Task: estimate the r2SCAN result for a H interstitial defect next to a Si-for-Zr substitution (H_i–Si_Zr) in m-ZrO2 (in the q = -1 charge state) (remark: such values missed their lab check, which had only other elements).
Answer: initial-state Zr 3d BE shift vs. pristine bulk (one atom at 3.4 Å from the defect center, lower-valued of 2 distinct environments there) -0.28 eV, initial-state Zr 3d core-level shift (CLS, binding-energy scale) from pristine bulk for one atom in the shell 3.4 Å from the defect center, higher in value of the shell's 2 site classes 0.01 eV, Zr 3d core-electron binding energy shift ΔCEBE referenced to defect-free bulk (initial-state model, mean of 2 atoms at a distance of 3.5 Å from the defect centre) -0.32 eV and Zr 3d EB(defective) − EB(pristine) in the initial-state picture for an atom 3.6 Å from the defect centre -0.33 eV

Q: What does r2SCAN give for a Si-for-Hf substitution next to a F-for-O substitution (Si_Hf–F_O) in monoclinic hafnium zirconium oxide HfZrO4 (space group Pc, No. 7) (polar orthorhombic, layer-by-layer Hf/Zr ordering on (001), defect charge +1, O site (nearest neighbors: 2 Hf at 2.04–2.13 Å, 1 Zr at 2.17 Å)) (remark: such values missed their lab check, which had only other elements)?
A: The Zr 3d EB(defective) − EB(pristine) in the initial-state picture for an atom 3.3 Å from the defect centre is 0.11 eV and the Zr 3d EB(defective) − EB(pristine) in the initial-state picture for an atom 3.6 Å from the defect centre is 0.41 eV.

Task: estimate the r2SCAN result for a vacancy of O in ZrSiO4 (space group I41/amd) (charge 0) (remark: such values missed their lab check, which had only other elements).
Answer: Zr 3d EB(defective) − EB(pristine) in the initial-state picture for an atom 2.1 Å from the defect centre 0.12 eV and Zr 3d EB(defective) − EB(pristine) in the initial-state picture for an atom 2.3 Å from the defect centre -0.18 eV